Computed values

Q: What does r²SCAN give for monoclinic CdZn2S3 (#9)?
A: The gap slope with pressure is 49.2 meV/GPa, the calculated gap slope with log volume is -3.53 eV, the calculated least direct gap slope with log volume is -3.53 eV and the hydrostatic bulk modulus is 71.7 GPa.